Q: What does r2SCANh give for Zn16Ti16O47Se (space group P1, no. 1)?
A: The theoretical band gap is 3.04 eV.

Task: estimate the the study of doping limits (r2SCAN, against HSE06's band edges) result for Cu2CdGeSeS3 (space group Cm, no. 8).
Answer: n-type doping limit below the conduction band minimum 0.467 eV and p-type doping limit above the VBM 0.24 eV

Task: estimate the DFT-HSE06 result for Mn2Ti3O8 (space group C2/m, no. 12).
Answer: theoretical minimum direct band gap 3.18 eV, calculated density 4.33 g cm⁻³ and energy relative to the most stable decomposition products 30 meV per atom

Task: estimate the r2SCAN+U result for NaFeSnO4 (space group Pmc2_1, no. 26).
Answer: volume 11.3 A^3/atom

Task: estimate the DFT-r2SCAN result for a neutral vacant platinum site (Va_Pt) in LaPt2Si2 (space group P4/nmm, no. 129) (Pt-rich chemical potentials).
Answer: formation enthalpy 1.88 eV

Q: What does DFT-HSE06 give for CaZrGe2O7 (space group C2, no. 5)?
A: The theoretical band gap is 6.00 eV.

Task: estimate the DFT-r2SCAN result for the (0001) facet of Zr2O (space group P312, no. 149).
Answer: r²SCAN adsorption energy of O -3.76 eV

Q: What does DFT-r2SCAN give for Hf9W4Se (space group P6_3/mmc, no. 194)?
A: The formation energy from the elements is -0.27 eV per atom.

Q: What does RPBE give for the (001) facet of Zr2CuSi2 (space group C2/m, no. 12) (slab: large)?
A: The F adsorption energy (RPBE) is -1.177 eV.

Q: What does DFT-r2SCAN give for the (110) facet of Pr3Ni6Si2 (space group Im-3m, no. 229) (NSP calculation)?
A: The surface energy γ is 1.29 J/m2.

Q: What does DFT-r2SCAN give for the (111) facet of LiRhAl2 (space group Fm-3m, no. 225)?
A: The WF is 3.33 eV.

Q: What does DFT-r2SCAN give for the (210) facet of B20 iron germanide (space group P2_13, no. 198)?
A: The WF is 4.53 eV.